First-principles data

1. Ga<sub>2</sub>InZnSr (Imm2): rSCAN heat of formation -0.4 eV atom⁻¹
2. NbYO<sub>4</sub> (I4<sub>1</sub>/amd): MACE-MPA-0 (machine-learned potential) (remark: without LO-TO splitting) highest Γ-point phonon frequency 873 cm^-1 [experimental value: NbYO4 (M fergusonite (monoclinic), C2/c): highest zone-centre phonon = 832 cm⁻¹ (Raman-active modes only, Raman spectroscopy)]
3. ordered Ta<sub>0.5</sub>Nb<sub>1.5</sub>Ni (Fmm2): GGA-PBEsol density of states N(E) averaged over approximately E<sub>F</sub> ± 0.4 eV 1.021 states/eV per atom, G<sub>Hill</sub> 70.81 GPa, aggregate Young's modulus Y (VRH) 191.4 GPa, highest Γ-point phonon frequency of the simulation cell 325.9 cm^-1, ΔH<sub>mix</sub> relative to Ta<sub>2</sub>Ni (I4/mcm) and Nb<sub>2</sub>Ni (I4/mcm) 0.521 meV per atom, Poisson's ratio (Voigt–Reuss–Hill average) 0.351
4. Al<sub>2</sub>GaN<sub>3</sub> (Imm2), 9 GPa: GGA-PBEsol minimum optical phonon frequency ω<sub>min</sub> at the Γ point (imaginary modes negative) 210.3 cm^-1, mean κ<sub>lat</sub> (T = 300 K) 130.7 W/(m·K), isotopically pure lattice thermal conductivity κ<sub>pure</sub> at 300 K, averaged over x, y and z 138.1 W/(m·K)
5. Nb<sub>2</sub>V (I4/mmm), lattice parameters set to VMo<sub>2</sub> values: HSE06 computed bandgap energy 0.0 eV
6. Mo2SiGe (Amm2): PET-OMAD-S (machine-learned potential) heat of formation -0.2 eV atom⁻¹
7. Ag<sub>2</sub>RuW (Ama2): r²SCAN+D3(BJ)-ATM density of states N(E) averaged over approximately E<sub>F</sub> ± 0.2 eV 0.507 states/eV per atom
8. ordered Hg<sub>0.75</sub>Zn<sub>0.25</sub>S<sub>0.75</sub>Se<sub>0.25</sub> (P3m1): mTASK CBM effective mass 0.08 m₀
9. AsNO (I2<sub>1</sub>2<sub>1</sub>2<sub>1</sub>), lattice parameters set to PNO values: HSEsol computed min. direct gap 5.000 eV
10. Sn<sub>3</sub>Ga<sub>3</sub>Sr<sub>2</sub>BaH<sub>3</sub> (R3), lattice parameters set to BaSr<sub>2</sub>In<sub>3</sub>Sn<sub>3</sub>H<sub>3</sub> values: HSE06 computed bandgap energy 0.3 eV
11. SiBr2Cl (C2/m), at 1 GPa: BEEF-vdW (remark: without LO-TO splitting) highest Γ-point phonon frequency 573 cm^-1
12. NbSi (P2<sub>1</sub>3): r²SCAN D<sub>calc</sub> 6.262 g/cc, average nearest-neighbor distance 2.556 Å, cell length a 5.044 Å, avg. NN distance at the Si site (13 neighbors) 2.895 Å
13. CoRh3Si8 (P422): r²SCAN D<sub>calc</sub> 6.061 g/cc, average nearest-neighbor distance 2.419 Å, cell length a 5.569 Å, lattice parameter c 5.232 Å, mean separation ⟨d⟩ between cobalt and its 10 closest neighbors 2.439 Å, mean separation ⟨d⟩ between rhodium and its 10 closest neighbors 2.541 Å
14. ordered In<sub>0.8</sub>Al<sub>0.2</sub>As (R3m): r²SCAN direction-averaged hole mass m<sub>h</sub> (harmonic mean) 0.081 m₀
15. AlIn<sub>2</sub>N<sub>3</sub> (P3m1), 10 GPa: r²SCAN (remark: without LO-TO splitting) highest Γ-point phonon frequency 811 cm^-1
16. Lu2PbBr2 (R-3m), on the lattice of Lu2PbCl2: r²SCAN+D3(BJ) density of states N(E) averaged over approximately E<sub>F</sub> ± 0.2 eV 0.129 states/eV per atom